When Si(CH₃)₂(OH)* on Ru(0001) is calculated with rev-vdW-DF2, the closest Si(ads)–Ru(surf) contact is 2.39 Å, the closest O(ads)–Ru(surf) contact is 2.23 Å, the largest C-Si bond length inside the adsorbate is 1.91 Å and the intra-adsorbate Si–O bond length is 1.76 Å.
We ran rev-vdW-DF2 on SiN(CH₃)₂ on CsCl-type RuSi(110) terminated by both Ru and Si and found that its closest Si(ads)–Ru(surf) contact is 2.31 Å, its minimum Si-Si bond length between adsorbate and surface is 2.79 Å, its intra-adsorbate C–N bond length is 1.46 Å and its intra-adsorbate N–Si bond length is 1.70 Å.
We ran rev-vdW-DF2 on adsorbed SiF₄ on clean RuAl(110) (non-dissociative adsorption, θ = 1.00 nm⁻²) (remark: partly dissociated, with a bond stretched by over 18%; at best metastable, as a reacted form is lower in r2SCAN+rVV10) and found that its shortest bond length between an Si atom of the adsorbate and an Ru atom of the surface is 2.38 Å.